| crystal | symmetry | case | method | result |
|---|---|---|---|---|
| Sc6AsP2Sb3 | C2/m | - | PBEsol | density of states within about 0.4 eV of the Fermi level 0.277 states/eV per atom |
| BaIr2B2 | I4/mmm | neutral B-site vacancy, 25 atoms per supercell | PBEsol | density of states within about 0.4 eV of the Fermi level 0.395 states/eV per atom |
| Hf2ZrNbN4 | P4/mmm | neutral Hf-site vacancy, 32 atoms per supercell | r²SCAN | density of states within about 0.4 eV of the Fermi level 0.357 states/eV per atom |
| AuSb | Pnma | - | LDA | density of states within about 0.4 eV of the Fermi level 0.366 states/eV per atom |
| CoAl6Si2 | P31m | Ni substituting for Si, 1 in 12 | rMS-RPBEl | density of states within about 0.4 eV of the Fermi level 0.267 states/eV per atom |
| TiRu3P2 | Pmc21 | - | HSE06 | density of states within about 0.4 eV of the Fermi level 0.169 states/eV per atom |
| ZrNb2VN4 | Pmm2 | Sb dopant on a Nb site (site 1 of 2), 12.5% Sb doping | AM05 | density of states within about 0.4 eV of the Fermi level 0.360 states/eV per atom |
| Hf4Mn2FeCo5 | C2/m | - | PBEsol | density of states within about 0.4 eV of the Fermi level 1.152 states/eV per atom; spin polarisation near the Fermi level -0.81 %; largest spin moment on one atom 1.770 μB; energy of mixing from Hf2MnCo3 and Hf2MnFe3 in the R-3m structure 6.367 meV/atom |